Calculated properties

Compound & Symmetry & Case & Method & Remark & Result \\
\hline
In2Lu6Zn & P-62m, No. 189 & - & r2SCAN & - & crystallographic density D_x 9.558 g/cc; ⟨d_NN⟩ 3.071 Å; unit-cell edge length a 8.491 Å; unit cell dimension c 3.742 Å; average distance from the Zn site to its 6 nearest neighbors 2.902 Å \\
CSe2 & P4_2/mnm, No. 136 & - & r2SCAN+D3(BJ) & - & crystallographic density D_x 3.065 g/cc; ⟨d_NN⟩ 1.690 Å; unit-cell edge length a 5.600 Å; unit cell dimension c 5.873 Å; mean first-shell distance at the Se site 1.690 Å \\
CdPbSe4Zn & I-4, No. 82 & - & HSE06 & - & crystallographic density D_x 5.831 g/cc; ⟨d_NN⟩ 2.530 Å; unit-cell edge length a 5.917 Å; unit cell dimension c 11.40 Å; average distance from the Pb site to its 4 nearest neighbors 2.635 Å \\
CaMn2Sn2 & I4/mmm, No. 139 & - & PBEsol & not the ground state & crystallographic density D_x 6.238 g/cc; ⟨d_NN⟩ 2.722 Å; unit-cell edge length a 4.145 Å; unit cell dimension c 12.01 Å; average distance from the Mn site to its 4 nearest neighbors 2.585 Å \\
MoSnTe4 & Cm, No. 8 & - & r2SCAN+rVV10 & - & crystallographic density D_x 7.009 g/cc; ⟨d_NN⟩ 2.772 Å; unit-cell edge length a 13.04 Å; b lattice parameter 3.713 Å; unit cell dimension c 7.268 Å; conventional unit cell angle β 102.5 ° \\
CrN3NbTa & P3m1, No. 156 & - & PBEsol & - & crystallographic density D_x 10.36 g/cc; ⟨d_NN⟩ 2.115 Å; unit-cell edge length a 3.063 Å; unit cell dimension c 7.258 Å; average distance from the Cr site to its 6 nearest neighbors 2.079 Å \\
AsBiLu4Sb2 & R3m, No. 160 & R3m order with 20% unlike pairs & r2SCAN & - & crystallographic density D_x 9.420 g/cc; ⟨d_NN⟩ 2.975 Å \\
AuRhS2 & P2/c, No. 13 & - & PBEsol & - & crystallographic density D_x 8.396 g/cc; ⟨d_NN⟩ 2.314 Å; unit-cell edge length a 6.756 Å; b lattice parameter 3.527 Å; unit cell dimension c 6.111 Å; conventional unit cell angle β 98.61 ° \\
Ba2P3Pd3 & Immm, No. 71 & - & r2SCAN & - & crystallographic density D_x 6.861 g/cc; ⟨d_NN⟩ 2.642 Å; unit-cell edge length a 4.312 Å; b lattice parameter 4.449 Å; unit cell dimension c 34.66 Å; mean first-shell distance at the P site 2.508 Å \\
Al4NbTa2W2 & C2/m, No. 12 & - & r2SCAN & - & crystallographic density D_x 10.56 g/cc; ⟨d_NN⟩ 2.730 Å; unit-cell edge length a 13.25 Å; b lattice parameter 3.490 Å; unit cell dimension c 6.699 Å; conventional unit cell angle β 109.1 ° \\
Co4Mn3Sn2 & P-3m1, No. 164 & - & PBEsol & - & crystallographic density D_x 9.213 g/cc; ⟨d_NN⟩ 2.506 Å; unit-cell edge length a 4.140 Å; unit cell dimension c 7.746 Å; average distance from the Mn site to its 14 nearest neighbors 2.720 Å \\
ordered Mg0.4Cd0.2Hg0.4Te & C222_1, No. 20 & - & HSE06 & - & crystallographic density D_x 5.745 g/cc; ⟨d_NN⟩ 2.815 Å; unit-cell edge length a 6.538 Å; b lattice parameter 32.45 Å; unit cell dimension c 6.540 Å \\
Br6Cu2Rh & R-3, No. 148 & - & rVV10 & - & crystallographic density D_x 5.385 g/cc; ⟨d_NN⟩ 2.561 Å; unit-cell edge length a 6.558 Å; average distance from the Br site to its 2 nearest neighbors 2.594 Å \\
Ba4Cu2Au & P1 & Cm order & r2SCAN & - & crystallographic density D_x 5.326 g/cc; ⟨d_NN⟩ 2.907 Å \\
Hf5Fe4Al & P4/mmm & - & PBEsol & - & crystallographic density D_x 12.22 g/cc; ⟨d_NN⟩ 2.694 Å; unit-cell edge length a 3.104 Å; unit cell dimension c 16.12 Å; average distance from the Al site to its 14 nearest neighbors 3.032 Å \\
La2Pd5PtSi & Cm & - & r2SCAN & - & crystallographic density D_x 10.18 g/cc; ⟨d_NN⟩ 2.547 Å; unit-cell edge length a 10.04 Å; b lattice parameter 5.818 Å; unit cell dimension c 6.649 Å; conventional unit cell angle β 119.8 ° \\